Computed values

perovskite AgTaO3, stress-free, space group R-3c, pseudocubic axes a ≤ b ≤ c, single domain at 0 K and fixed strain by r2SCAN+rVV10 with PBEsol's Born charges and ε∞ (remark: this method missed its lab check; the soft mode is very sensitive to the pseudopotentials) → c-axis large-signal dielectric constant κ for a ±1 MV/cm field swing 154, induced polarisation along the c axis at 1 MV/cm 13.54 μC cm⁻², stored energy density at 1 MV/cm along the c axis 5.75 J/cm³
gas-phase dissociative electron attachment e⁻ + ZnMe(NEtMe) → Zn(NEtMe) + CH3⁻ by B2GP-PLYP-D3(BJ)//ωB97X-D3(BJ) (remark: not checked against measurements) → thermochemical threshold at 0 K 3.24 eV